At the optB88-vdW//r2SCAN+rVV10 level, hexamethyldisilazane adsorbed on methylated amorphous SiO2 with 2.8 × 10¹⁴ Si-CH3/cm² and 1.4 × 10¹⁴ OH/cm² (SiOCH model) (lateral cell area: 1.45 nm²) (remark: not checked against measurements; one patch of a glass that a learned potential made; the slab may have a lower form) shows an E_ads of the molecule (negative = bound) of -1.25 eV. At the rev-vdW-DF2//r2SCAN+rVV10 level, MoOCl4 adsorbed on a full inhibitor layer of trimethoxy(propyl)silane (bound by Si(nPr)(OMe)3 → SiC5H13O2* + CH2O* + ½ H2; 2.0 per nm²), less one molecule per cell, on clean (110) surface of tungsten (lateral cell area: 1.48 nm²) (remark: not checked against measurements; the reference layer relaxed to a lower form) shows an E_ads of the molecule (negative = bound) of -5.85 eV. According to optB88-vdW//r2SCAN+rVV10, hexafluoroacetylacetone (enol) adsorbed on clean (110) surface of molybdenum (lateral cell area: 1.12 nm²) (remark: not checked against measurements) has an E_ads of the molecule (negative = bound) of -3.20 eV. At the optB88-vdW//r2SCAN+rVV10 level, tetrakis(dimethylamido)hafnium adsorbed on a full inhibitor layer of aniline (bound by aniline + OH* → C6H6N* + H2O; 4.5 per nm²), less one molecule per cell, on a-Al2O3 with a surface OH coverage of 7.2 per nm² (lateral cell area: 1.11 nm²) (remark: not checked against measurements; one patch of a glass that a learned potential made; the slab has a lower form) shows an E_ads of the molecule (negative = bound) of -1.00 eV. According to r2SCAN+rVV10, (1-ethyl-1,4-cyclohexadiene)(ethylbenzene)ruthenium adsorbed on a full inhibitor layer of butanal (bound by butanal → C4H7O* + ½ H2; 3.8 per nm²), less one molecule per cell, on bare Ru(0001) (1.57 nm² cell) (remark: not checked against measurements) has an E_ads of the molecule (negative = bound) of -0.97 eV. According to rev-vdW-DF2//r2SCAN+rVV10, MoO2Cl2 adsorbed on a full inhibitor layer of acetylacetone (enol) (bound by Hacac → C5H7O2* + H*; 2.6 per nm²), less one molecule per cell, on bare TiSi2 (C54) (001) (lateral cell area: 1.57 nm²) (remark: not checked against measurements; the slab has a lower form) has an E_ads of the molecule (negative = bound) of -3.98 eV. According to optB88-vdW//r2SCAN+rVV10, butanal adsorbed on AlN(0001) with θ(NH2) = 0.75 and θ(NH3) = 0.25 per top-layer Al atom (lateral cell area: 1.00 nm²) (remark: not checked against measurements; a lower, reacted state exists; the polar slab has an unscreened field) has an E_ads of the molecule (negative = bound) of -0.58 eV. According to r2SCAN+rVV10, butanethiol adsorbed on Si(100)-(2×1), with one H on each dimer atom (1.18 nm² cell) (remark: not checked against measurements) has an E_ads of the molecule (negative = bound) of -0.36 eV.